We ran r²SCAN+SOC on YB2 in Cmcm and found that its electronic density of states near the Fermi level (within about 0.2 eV) is 0.412 states/eV per atom.
We ran r²SCAN-L on BGa2InSb4 in R3m and found that its electronic density of states near the Fermi level (within about 0.2 eV) is 0.063 states/eV per atom.
When CPSb2Zr4 in P-3m1 is calculated with LAK, the electronic density of states near the Fermi level (within about 0.2 eV) is 0.520 states/eV per atom.
When Ag3Mg2Nb in P4/mmm (fixed Mg2NbPd3 cell) is calculated with AM05, the electronic density of states near the Fermi level (within about 0.2 eV) is 0.430 states/eV per atom.
We ran DFT (PBEsol) on WAl5 in R32 and found that its electronic density of states near the Fermi level (within about 0.2 eV) is 0.261 states/eV per atom.
When Ag5Hf in P4/mmm ((001) in-plane biaxial strain of +2%) is calculated with HSEsol, the electronic density of states near the Fermi level (within about 0.2 eV) is 0.483 states/eV per atom and the mean in-plane stress (negative in compression) is 1.199 GPa.
When Ge2Si4Ta2W in C222 is calculated with BEEF-vdW, the electronic density of states near the Fermi level (within about 0.2 eV) is 0.230 states/eV per atom.
We ran rSCAN on AlCu2 in Fm-3m and found that its electronic density of states near the Fermi level (within about 0.2 eV) is 0.377 states/eV per atom and its average vF is 11.41 10⁵ m/s.
When B2 AlPd (under biaxial strain of +2.4% in the (001) plane, other dimensions fixed) is calculated with HSE06 hybrid DFT, the electronic density of states near the Fermi level (within about 0.2 eV) is 0.265 states/eV per atom, the average vF is 12.65 10⁵ m/s, the E_strain is 17.49 meV/atom and the mean in-plane stress (negative in compression) is 7.578 GPa.
We ran HSE12 on HgPb2Sn2Te5 in Imm2 and found that its electronic density of states near the Fermi level (within about 0.2 eV) is 0.111 states/eV per atom.
We ran AM05 on titanium arsenide in P-6m2 ((0001) in-plane biaxial strain of -2%) and found that its electronic density of states near the Fermi level (within about 0.2 eV) is 1.020 states/eV per atom, its average vF is 2.392 10⁵ m/s, its degree of spin polarisation around EF is -21.81 %, its maximum local spin moment is 0.436 Bohr magnetons, its E_strain is 6.480 meV/atom and its mean in-plane stress (negative in compression) is -2.861 GPa.
When AgNiY2 in Amm2 is calculated with HSE06 hybrid DFT, the electronic density of states near the Fermi level (within about 0.2 eV) is 0.519 states/eV per atom and the average vF is 5.006 10⁵ m/s.